Computed values

TiO2 [Pnma] | HSE06 | computed lowest direct bandgap: 4.982 eV; vs expt.: TiO2 (anatase, I41/amd): smallest direct gap 3.5 eV
sodium bismuth tetrafluoride (NaBiF₄) [R3̄m], (112̄0) face, film 6.0 angstroms in thickness | GGA-PBE | computed lowest direct bandgap: 3.796 eV